Calculated properties

* amorphous-phase InGaZnO4, Ga atom (bonded to 5 O; 3.33 Å from the defect) at an O vacancy holding two H (charge +2; as one H on metal and a hydroxyl; the missing O was bonded to 1 In, 1 Ga and 1 Zn; nearest metals Zn at 1.9 Å, Ga at 2.0 Å, In at 2.5 Å, Ga at 2.7 Å and Ga at 3.1 Å): DFT-r2SCAN (remark: not checked against measurements; a learned potential made the glass; without the cell's charged background, about 0.2 eV higher per unit of positive charge; with the core hole its sign may differ) Ga 1s binding energy shift without final-state effects, relative to the Ga average in the defect-free film -0.07 eV, initial-state gallium 1s core-electron binding energy minus that of the same atom without the defect 0.02 eV